formula & symmetry & case & theory & cell volume per atom [Å³/atom] \\
\hline
orthorhombic YTaN$_2$O & Pmc2$_1$, no. 26 & at 20 gigapascals & MACE-MPA-0 (machine-learned potential) & 12 \\